First-principles data

| compound | space group | functional | result |
|---|---|---|---|
| LaMg₅Sn₂ | No. 71 | r2SCAN | total DOS at the Fermi energy calculated with SOC 0.38 per eV per atom |
| Cu₃Ir₄O₁₂ | No. 204 | r²SCAN+U | total DOS at the Fermi energy calculated with SOC 0.46 per eV per atom |
| NiSb₃ | No. 204 | r2SCAN | total DOS at the Fermi energy calculated with SOC 0.64 per eV per atom |
| Ti₃TaRu₂ | No. 123 | r2SCAN | total DOS at the Fermi energy calculated with SOC 0.67 per eV per atom; cohesive energy including spin-orbit coupling 6.16 eV per atom |
| Pd₇Cu₄Au | No. 164 | r2SCAN | total DOS at the Fermi energy calculated with SOC 0.72 per eV per atom |
| NiCuAu | No. 12 | r2SCAN | total DOS at the Fermi energy calculated with SOC 0.48 per eV per atom |
| Y6CoTe2 | Amm2 | r²SCAN+rVV10 | total DOS at the Fermi energy calculated with SOC 0.79 per eV per atom |
| Ta₄Nb₅W | No. 123 | r2SCAN | total DOS at the Fermi energy calculated with SOC 1.24 per eV per atom; cohesive energy including spin-orbit coupling 6.94 eV per atom |